PBEsol run on Nb₅WC₃N₃ in P3m1, No. 156, neutral C vacancy defect (site 1 of 3), 48-atom simulation cell finished: D(E) averaged from about 0.4 eV below to about 0.4 eV above EF = 0.345 states/eV per atom
v2-sregTM run on magnesium vanadium gallium oxide MgVGaO₄ in Imma, No. 74 finished: D(E) averaged from about 0.4 eV below to about 0.4 eV above EF = 0.270 states/eV per atom, spin polarization ratio near the Fermi energy = 98.85 %, max. atomic spin moment ms = 1.786 μB
HSE06 run on WRh3 in P63/mmc, Mg substituting for W, 1 in 6 finished: D(E) averaged from about 0.4 eV below to about 0.4 eV above EF = 0.506 states/eV per atom
WC run on Ag₂HgGeS₂Te₂ in Fmm2, No. 42 finished: D(E) averaged from about 0.4 eV below to about 0.4 eV above EF = 0.120 states/eV per atom
r²SCAN run on Sc4Pd2NiZn in R-3m, neutral Ni vacancy, 32-atom cell finished: D(E) averaged from about 0.4 eV below to about 0.4 eV above EF = 0.689 states/eV per atom
LAK run on La-Ir-Zn compound LaIrZn in P6̄2m, No. 189 finished: D(E) averaged from about 0.4 eV below to about 0.4 eV above EF = 0.467 states/eV per atom
optB88-vdW run on tungsten titanium molybdenum sulfide WTiMo₂S₈ in Pmm2, No. 25, Re replacing Mo (site 2 of 2), 1 of 4 replaced finished: D(E) averaged from about 0.4 eV below to about 0.4 eV above EF = 0.245 states/eV per atom
LDA run on zirconium niobium telluride ZrNbTe₄ in P3̄m1, No. 164 finished: D(E) averaged from about 0.4 eV below to about 0.4 eV above EF = 0.528 states/eV per atom
HSE06 run on C15 TaV2 in Fd-3m, Mn substituting for V, 1 in 16 finished: D(E) averaged from about 0.4 eV below to about 0.4 eV above EF = 0.884 states/eV per atom
PBEsol run on cobalt iron silicide Co₂FeSi in Fm3̄m, No. 225, Pd replacing Si, 1 of 8 replaced (remark: doubtful: two programs disagree under PBEsol) finished: D(E) averaged from about 0.4 eV below to about 0.4 eV above EF = 0.958 states/eV per atom
HSE06 run on Ti3Ta2Al2C3 in R-3m finished: D(E) averaged from about 0.4 eV below to about 0.4 eV above EF = 0.247 states/eV per atom
PBEsol run on Li-Ca-Sc compound LiCa₄Sc₃ in Cmmm, No. 65 finished: D(E) averaged from about 0.4 eV below to about 0.4 eV above EF = 1.796 states/eV per atom, G_Hill = 9.81 GPa, E_Hill = 26.15 GPa, frequency of the highest optical mode at Γ in the computed cell = 259.6 cm^-1, excess enthalpy over a mechanical mixture of Cmmm Ca₅Sc₃ and Cmmm Li₅Sc₃ = -3.026 meV/atom, isotropic Poisson ratio (VRH) = 0.333